Simulation summary

| formula | space group | case | method | remark | Bi 4f binding energy minus that of bismuth substituting for germanium in charge state +1 [eV] | initial-state term of ΔE_B(Bi 4f) (reference: Bi on the Ge site, defect charge +1) [eV] | final-state screening term in ΔE_B(Bi 4f) relative to Bi_Ge(q = +1) [eV] |
|---|---|---|---|---|---|---|---|
| diamond-cubic Ge | Fd-3m | Bi on Ge's site next to Si on Ge's site, at the measured lattice, charge +1, atom: Bi with 1 Si at 2.64 Å and 3 Ge at 2.69 Å, part of the defect | r2SCAN ΔSCF | such values missed their lab check, which had only other elements; one k-point can split like atoms by about 0.3 eV; the frozen core may make Bi's shifts too large | 0.03 | 0.02 | 0.01 |